Calculations on the reaction O-H* + Ru(dmpd)2 → O-Ru(dmpd)* + Hdmpd (Ru(dmpd)2 = bis(2,4-dimethylpentadienyl)ruthenium) at a full inhibitor layer of bis(dimethylamino)dimethylsilane (bound by SiMe2(NMe2)2 + H* → SiC4H12N* + C2H7N; 0.7 per nm²) on methylated amorphous SiO₂ with 2.8 × 10¹⁴ Si-CH₃/cm² and 1.4 × 10¹⁴ OH/cm² (SiOCH model) (1.45 nm² surface unit cell, gas-phase pressure of 10 Pa) with transition-state theory on HSE06-D3(BJ)//r2SCAN+rVV10 (remark: not checked against measurements; a higher saddle may lie on the way; from a constrained structure, not a true saddle; one patch of a glass that a learned potential made; the slab may have a lower form; the true top may be higher; with estimated vibrations) yield a log10 of the net rate per site in s⁻¹, ignoring competing reactions (150 °C) of -27.5, a log10 of the net rate per site in s⁻¹, ignoring competing reactions (250 °C) of -22.4 and a log10 of the net rate per site in s⁻¹, ignoring competing reactions (350 °C) of -18.9.